Crystal	Symmetry	System	Theory	Absolute Seebeck coefficient S(T = 600 K) at doping level N = 1e+18 cm⁻³ [μV K⁻¹]	Absolute Seebeck coefficient S(T = 600 K) at doping level N = 1e+19 cm⁻³ [μV K⁻¹]	Absolute Seebeck coefficient S(T = 600 K) at doping level N = 1e+20 cm⁻³ [μV K⁻¹]	Absolute Seebeck coefficient S(T = 600 K) at doping level N = 1e+21 cm⁻³ [μV K⁻¹]
Hf7TiO16	P1	holes	r²SCAN+SOC	750	552	356	177